Simulation summary

crystal, system, method, remark, result
gaseous GeMe3(CH2Ph)⁺, "doublet, cation of: (benzyl)trimethylgermane", ωB97X-D3(BJ), -, shortest center-to-ligand Ge-C distance 1.932 Å; longest Ge(center)–C(ligand) distance 2.156 Å; min ∠C-Ge-C 99 °; ∠(C–Ge–C)_max 115 °
gaseous GeMe(CF3), name: methyl(trifluoromethyl)germanium, ωB97X-D3(BJ), -, shortest center-to-ligand Ge-C distance 1.972 Å; longest Ge(center)–C(ligand) distance 2.066 Å; C–Ge–C angle 92 °
gaseous GeMe3(acac), name: (acetylacetonato)trimethylgermane, ωB97X-D3(BJ), -, shortest center-to-ligand Ge-C distance 1.936 Å; longest Ge(center)–C(ligand) distance 1.952 Å; shortest center-to-ligand Ge-O distance 1.847 Å; longest Ge(center)–O(ligand) distance 2.733 Å; min ∠C-Ge-C 109 °; ∠(C–Ge–C)_max 119 °
gaseous GeMe2(iPr), name: isopropyldimethylgermanium, ωB97X-D3(BJ), -, shortest center-to-ligand Ge-C distance 1.966 Å; longest Ge(center)–C(ligand) distance 1.981 Å; min ∠C-Ge-C 109 °; ∠(C–Ge–C)_max 110 °
gaseous Ge(allyl)Me3, name: (allyl)trimethylgermane, ωB97X-D3(BJ), -, shortest center-to-ligand Ge-C distance 1.953 Å; longest Ge(center)–C(ligand) distance 3.754 Å; C–Ge–C angle 110 °; smallest C-Ge-allyl angle 90 degrees; largest C-Ge-allyl angle 135 degrees
gaseous GeMe3(vinyl)⁺, "doublet, cation of: trimethyl(vinyl)germane", ωB97X-D3(BJ), -, shortest center-to-ligand Ge-C distance 1.924 Å; longest Ge(center)–C(ligand) distance 2.060 Å; min ∠C-Ge-C 91 °; ∠(C–Ge–C)_max 117 °
gaseous GeMe2(tBu)⁻, "singlet, anion of: (tert-butyl)dimethylgermanium", ωB97X-D3(BJ), -, shortest center-to-ligand Ge-C distance 2.042 Å; longest Ge(center)–C(ligand) distance 2.076 Å; min ∠C-Ge-C 96 °; ∠(C–Ge–C)_max 99 °
gaseous GeMe3(NC4H8), name: trimethyl(pyrrolidino)germane, ωB97X-D3(BJ), -, shortest center-to-ligand Ge-C distance 1.947 Å; longest Ge(center)–C(ligand) distance 1.957 Å; Ge-N internuclear distance 1.849 Å; min ∠C-Ge-C 110 °; ∠(C–Ge–C)_max 112 °; smallest C–Ge–N bond angle 107 °
gaseous GeMe(vinyl), name: methyl(vinyl)germanium, ωB97X-D3(BJ), -, shortest center-to-ligand Ge-C distance 1.966 Å; longest Ge(center)–C(ligand) distance 1.988 Å; C–Ge–C angle 97 °
gaseous GeMe2(OMe), name: methoxodimethylgermanium, ωB97X-D3(BJ), -, shortest center-to-ligand Ge-C distance 1.955 Å; longest Ge(center)–C(ligand) distance 1.967 Å; Ge-O internuclear distance 1.795 Å; C–Ge–C angle 112 °; smallest C–Ge–O bond angle 103 °; widest angle at germanium between Ge–C and Ge–O bonds 108 °
gaseous GeEt4⁺, "doublet, cation of: tetraethylgermane", ωB97X-D3(BJ), -, shortest center-to-ligand Ge-C distance 1.933 Å; longest Ge(center)–C(ligand) distance 2.291 Å; min ∠C-Ge-C 98 °; ∠(C–Ge–C)_max 117 °
gaseous GeMe4⁺, "doublet, cation of: tetramethylgermane", ωB97X-D3(BJ), -, shortest center-to-ligand Ge-C distance 1.920 Å; longest Ge(center)–C(ligand) distance 2.355 Å; min ∠C-Ge-C 98 °; ∠(C–Ge–C)_max 118 °
gaseous GeMe3(OEt), -, PBE0-D3(BJ), -, "d_min(Ge-C), central atom to ligand 1.935 Å; r_max(Ge–C), central atom to ligand 1.946 Å; coordination bond length Ge-O, central atom to ligand 1.792 Å; IAO partial charge of the central Ge atom 1.22 e; q(Ge) of the central atom from Bader analysis 1.82 e"
gaseous GeMe3(CF3), -, PBE0-D3(BJ), -, "d_min(Ge-C), central atom to ligand 1.941 Å; r_max(Ge–C), central atom to ligand 2.009 Å; IAO partial charge of the central Ge atom 0.97 e; q(Ge) of the central atom from Bader analysis 1.61 e"
gaseous GeMe2Et⁺, "singlet, cation of: ethyldimethylgermanium", ωB97X-D3(BJ), -, shortest center-to-ligand Ge-C distance 1.908 Å; longest Ge(center)–C(ligand) distance 1.914 Å; min ∠C-Ge-C 119 °; ∠(C–Ge–C)_max 121 °
gaseous GeMe3(StBu)⁻, "doublet, anion of: (tert-butanethiolato)trimethylgermane", ωB97X-D3(BJ), the ion is at best metastable, shortest center-to-ligand Ge-C distance 1.990 Å; longest Ge(center)–C(ligand) distance 2.055 Å; Ge-S internuclear distance 2.649 Å; min ∠C-Ge-C 99 °; ∠(C–Ge–C)_max 103 °; smallest C–Ge–S bond angle 89 °